| crystal | system | method | remark | result |
|---|---|---|---|---|
| Sn(OMe)4 adsorbed on α-cristobalite SiO2(101) with 4.9 single silanols per nm² | coverage 0.61 per nm², intact | r2SCAN+rVV10 | - | surface deformation energy 0.41 eV; deformation energy of the adsorbate 0.64 eV; interaction energy of the deformed adsorbate and surface -2.80 eV; adsorption energy contribution from nonlocal vdW correlation -0.49 eV |
| SiMe3(NHSiMe3) adsorbed on amorphous HfO2 with 6.7 OH per nm² | coverage 0.84 per nm², intact | r2SCAN+rVV10 | one small patch, and a learned potential made the glass | surface deformation energy 0.09 eV; deformation energy of the adsorbate 0.06 eV; interaction energy of the deformed adsorbate and surface -1.25 eV; adsorption energy contribution from nonlocal vdW correlation -0.61 eV |
| CF on the bare NiAl(110) surface | adsorbed as the whole molecule, 1.08 per square nanometre | r2SCAN+rVV10 | at best metastable, as a reacted form is lower in r2SCAN+rVV10 | surface deformation energy 0.37 eV; deformation energy of the adsorbate 0.20 eV; interaction energy of the deformed adsorbate and surface -4.78 eV; adsorption energy contribution from nonlocal vdW correlation -0.15 eV; change in zero-point energy upon adsorption 0.08 eV; highest adsorbate harmonic frequency 946 cm⁻¹ |
| tBuOH adsorbed on fluorinated α-Al2O3(0001), with 15.3 bridging F per nm² | adsorbed as the whole molecule, 0.73 per square nanometre | r2SCAN+rVV10 | - | surface deformation energy 0.03 eV; deformation energy of the adsorbate 0.00 eV; interaction energy of the deformed adsorbate and surface -0.38 eV; adsorption energy contribution from nonlocal vdW correlation -0.24 eV |